{"compound": "In2AsP (001) covered by Ru2B3", "method": "DFT-r2SCAN", "areal energy density of the interface [J m⁻²]": 1.22}
{"compound": "a-TiO2/Ge7Sn", "method": "dielectric-dependent PBE0", "remark": "a learned potential made the glass; this method failed its lab check", "theoretical insulator band gap [eV]": 4.660}
{"compound": "P63/mmc Be(0001) on Fm-3m MgS(100)", "method": "r2SCAN+rVV10", "remark": "this method failed a lab check: work of separation", "work of separation (WoS) [J m⁻²]": 0.41}
{"compound": "orthorhombic FeP2 (010) covered by monoclinic TaSb2 (20-1)", "method": "r2SCAN+rVV10", "remark": "this method failed a lab check: work of separation", "work of separation (WoS) [J m⁻²]": 1.49}
{"compound": "trigonal AgScSe2 (10-14) covered by orthorhombic MoO3 (100)", "method": "r2SCAN+rVV10", "work of separation (WoS) [J m⁻²]": 0.56, "shortest nearest-neighbor distance across the interface [Å]": 2.14, "interfacial dipole energy [eV]": 1.41}
{"compound": "monoclinic Ir4Si5 (001) covered by cubic CuS2 (100)", "method": "r2SCAN+rVV10", "work of separation (WoS) [J m⁻²]": 1.75, "shortest nearest-neighbor distance across the interface [Å]": 2.17, "work function difference (film minus the substrate) [eV]": 0.63}
{"compound": "cubic SiC2N4 (111) covered by trigonal SrMg2Sb2 (0001)", "method": "r2SCAN+rVV10", "shortest nearest-neighbor distance across the interface [Å]": 2.13}
{"compound": "rhombohedral CaPdF6 (12-32) covered by hexagonal BN (0001)", "method": "r2SCAN+rVV10", "work of separation (WoS) [J m⁻²]": 0.14, "shortest nearest-neighbor distance across the interface [Å]": 2.53, "interfacial dipole energy [eV]": -0.77}
{"compound": "P-62m Pt2Ge(10-10) on I-42d CuPN2(110)", "method": "r2SCAN+rVV10 with HSE06 band edges", "remark": "this method failed a lab check: a barrier's change between two metals on one substrate", "barrier height Φ_Bn [eV]": 2.12, "barrier height Φ_Bp [eV]": 1.17}
{"compound": "interfacial H interstitial, NiSi2(001) on Si(001)", "system": "incorporated dose: 1.69x10^14 at/cm2", "method": "DFT-HSE06", "remark": "another sort of site lies lower; an idealized interface; the same calculation in r2SCAN failed its lab check", "n-type SBH [eV]": 0.25, "Φ_Bp [eV]": 0.90}
{"compound": "zinc occupying Ge or Si lattice sites at the interface of germanium on (001)-oriented silicon", "system": "incorporated dose: 1.69x10^14 at/cm2", "method": "DFT-r2SCAN", "energy for Ge-site substitution in the second atomic layer of Ge with respect to the main interfacial site [eV]": 0.00, "energy on the substitutional site in the interior of Ge relative to the main interface site [eV]": -0.12}
{"compound": "bilayer BiSbTe3", "method": "r2SCAN+rVV10", "remark": "this method failed a lab check: work of separation", "reversible work of separation per unit interface area [J m⁻²]": 0.31}